DFT results

aminated monoclinic HfO2(001), with 3.8 bridging NH2 and 3.8 bridging OH per nm², band of the wag of NH2 bonded to two Hf (mixed with the Mo-O stretch of O bonded to Hf and Mo; one mode per cell) at the reacting site after the step N-H* + MoO2Cl2 → N-MoO2Cl* + HCl, 1.1 nm² cell by DFT-PBEsol (remark: such values missed their lab check in r2SCAN+rVV10; the product may have lower forms) -> ν̃_harm 754 cm⁻¹
bare Ru(0001), band of the scissor of CH2 bonded to C and Ru (mixed with the antisymmetric deformation of CH3 bonded to Pt; C-C stretch of CH2 bonded to C and Ru; one mode per cell) at the reacting site after the step Pt(MeCp)Me3 → C9H15Pt* + H* (Pt(MeCp)Me3 dissociates at a C-H bond of the ring's methyl), 1.0 nm² cell by rev-vdW-DF2 (remark: such values missed their lab check in r2SCAN+rVV10; the product may have lower forms) -> ν̃_harm 1413 cm⁻¹
hydroxylated (101) face of α-cristobalite SiO₂ with 4.9 OH nm⁻² present as single silanols, band of the bend of OH bonded to Hf and Si (one mode per cell) at the reacting site after the step Hf-O-H* + TiCl4 → Hf-O-TiCl3* + HCl (earlier: HfCl4 binds at O-H and loses Cl as HCl, then H2O replaces the grafted group's Cl with OH, releasing HCl (three times)), simulation cell of 1.6 nm² by r2SCAN+rVV10 (remark: such values missed their lab check in r2SCAN+rVV10; the product may have lower forms) -> ν̃_harm 1122 cm⁻¹, harmonic vibrational frequency upon H-to-D isotopic substitution 875 cm⁻¹
(NH₂ + H)/AlN(101̄0) at full coverage (one NH₂ atop each surface Al, one H atop each surface N), band of the symmetric N-C stretch of CH3 bonded to N (3 modes per cell) at the reacting site after the step N-H* + Hf(NMe2)4 → N-Hf(NMe2)3* + HNMe2, simulation cell of 0.9 nm² by r2SCAN+rVV10 (remark: noisy force constants; the product may have lower forms) -> harmonic band position averaged over modes with intensities as weights 968 cm⁻¹, harmonic vibrational frequency upon H-to-D isotopic substitution 833 cm⁻¹
α-Al₂O₃(0001) (hydroxylated, bridging OH: 15.3 nm⁻²), band of the O-H stretch of hydrogen-bonded OH bonded to two Al (the lower in wavenumber of 2 such; one mode per cell) at the reacting site after the step O-H* + MoOCl4 → O-MoOCl3* + HCl, simulation cell of 1.4 nm² by rev-vdW-DF2 (remark: such values missed their lab check in r2SCAN+rVV10; the product may have lower forms) -> ν̃_harm 3440 cm⁻¹
quartz-type GeO₂, complex formed by N incorporated on the O sublattice and H at an interstitial site (N_O–Hᵢ), charge +1, C1 symmetry, local vibrational mode: the 3rd highest of 3, an asymmetric Ge-N-Ge stretch, in a phonon gap by RPBE at r2SCAN's lattice (remark: its lab check passed, but had no case like this) -> ν_harm 659 cm⁻¹
hexagonal La2O3 in P-3m1, Si on La's site next to Si on La's site, charge 0, C1 but nearly Cs symmetry, local vibrational mode: the highest of 6, mainly a stretch of O-Si by RPBE at r2SCAN's lattice (remark: its lab check passed, but had no case like this) -> ν_harm 836 cm⁻¹
2H-WSe₂, complex formed by O incorporated on the Se sublattice and P incorporated on the Se sublattice (OSe–PSe), 2H polytype, at the measured lattice, charge -1, C3v symmetry, local vibrational mode: the highest of 5 by DFT-PBEsol -> ν_harm 534 cm⁻¹
amorphous InGaZnO₄ surface with 6.9 OH groups per nm², gain peak (mostly the bend of OH bonded to Si) in the infrared difference spectrum (after less before, reacting groups only, field normal to the surface, 20 cm-1 line width) of the step O-SiH3* + H2O → O-SiH2(OH)* + H2 (earlier: SiH3(NiPr2) binds at O-H and loses NiPr2 as HNiPr2), simulation cell of 1.2 nm² by r2SCAN+rVV10 (remark: such values missed their lab check in r2SCAN+rVV10; one small patch, and a learned potential made the glass; the product may have lower forms) -> ν̃_harm 1213 cm⁻¹
bare Rh(111), band of the rock of CH3 bonded to In (the 3rd highest in wavenumber of 3 such; 2 modes per cell) at the reacting site after the step InMe3 → InMe2* + Me*, 1.0 nm² cell by DFT-PBEsol (remark: such values missed their lab check in r2SCAN+rVV10; the product may have lower forms) -> harmonic band position averaged over modes with intensities as weights 610 cm⁻¹
unpassivated Si(100) reconstructed into asymmetric dimers with p(2×2) periodicity, band of the Si-Cl stretch of Cl bonded to Si (one mode per cell) at the reacting site before the step HfCl3* → HfCl2* + Cl* (earlier: HfCl4 dissociates at its bond to Cl), simulation cell of 1.2 nm² by r2SCAN+rVV10 -> ν̃_harm 528 cm⁻¹
GaN(10-10), with one NH2 on each top Ga and one H on each top N, band of the antisymmetric Si-C stretch of CH3 bonded to Si (mixed with the rock of CH3 bonded to Si; 2 modes per cell) at the reacting site after the step N-H* + SiMe3(NMe2) → N-SiMe3* + HNMe2, 1.0 nm² cell by r2SCAN+rVV10 (remark: the product may have lower forms) -> harmonic band position averaged over modes with intensities as weights 683 cm⁻¹, harmonic vibrational frequency upon H-to-D isotopic substitution 565 cm⁻¹
HfZrO4 in Pc, C on O's site next to Sr on Hf's site, polar orthorhombic phase, Hf and Zr in alternate (001) planes, charge 0, at a 3-fold site of O, C1 symmetry, local vibrational mode: the only one by HSE06 at r2SCAN's lattice (remark: its lab check passed, but had no case like this; the structure may be metastable in r2SCAN) -> ν_harm 977 cm⁻¹
3C-SiC in F4̄3m, N at an interstitial site (Nᵢ), 3C polytype, charge -1, C1 symmetry, local vibrational mode: the highest of 2 by PBEsol at r2SCAN's lattice -> ν_harm 1338 cm⁻¹
bixbyite In₂O₃, complex formed by Si incorporated on the In sublattice and Si incorporated on the In sublattice (SiIn–SiIn), charge +2, C1 symmetry, local vibrational mode: the 6th highest of 8 found about its light atoms by DFT (r2SCAN) (remark: its lab check passed, but had no case like this; further local modes may be missing) -> ν_harm 743 cm⁻¹, harmonic vibrational frequency ω after ²⁸Si-to-³⁰Si isotopic substitution of the defect's two Si atoms 732 cm⁻¹, harmonic wavenumber after ¹⁶O → ¹⁸O isotopic substitution of one oxygen atom 1.70 Å from the defect's silicon 734 cm⁻¹
bare (110)-oriented Mo, band of the rock of CH3 bonded to three Mo (mixed with the torsion of CH3 bonded to three Mo; the lower in wavenumber of 2 such; one mode per cell) at the reacting site before the step Me* + H* → CH4 (earlier: CH4 dissociates at a bond to H), simulation cell of 1.1 nm² by r2SCAN+rVV10 (remark: such values missed their lab check in r2SCAN+rVV10) -> ν̃_harm 451 cm⁻¹, harmonic vibrational frequency upon H-to-D isotopic substitution 326 cm⁻¹